{"formula": "tetragonal Si(CN₂)₂ (silicon dicarbodiimide)", "sg": "P4̄n2", "xc": "GGA-PBE", "volume per atom [Å3/atom]": 20.2}
{"formula": "orthorhombic KGd₂CuSe₄", "sg": "Cmcm", "xc": "r²SCAN+rVV10", "volume per atom [Å3/atom]": 25.7}
{"formula": "triclinic (TeOCl₂)(Br₂)", "sg": "P1", "xc": "r²SCAN", "volume per atom [Å3/atom]": 31.5}
{"formula": "Mn2Fe3F15", "sg": "C2", "xc": "r²SCAN+U", "volume per atom [Å3/atom]": 12.7}